Formula  Case  Functional  Remark  Electric quadrupole coupling constant C_Q of the O-17 nucleus [MHz]
amorphous InGaZnO4 of low density (5.24 g/cm³)  O atom (bonded to 1 In and 2 Zn at 1.85 to 2.04 Å), defect-free, quenched sample 4  HSE06 on r2SCAN geometries  such values missed their lab check; a learned potential made the glass  4.56